Calculated properties

| Compound | Case | Method | Remark | Core-level O 1s binding-energy shift (relative to its element's mean in the defect-free film) [eV] |
|---|---|---|---|---|
| amorphous InGaZnO4 | O atom (neighbours In at 2.06 Å (which has 4 O), Zn at 2.16 Å (5 O), In at 2.21 Å (6 O), In at 2.24 Å (6 O)), defect-free, quenched sample 8 | HSE06 ΔSCF on r2SCAN geometries | not checked against measurements; a learned potential made the glass | -0.48 |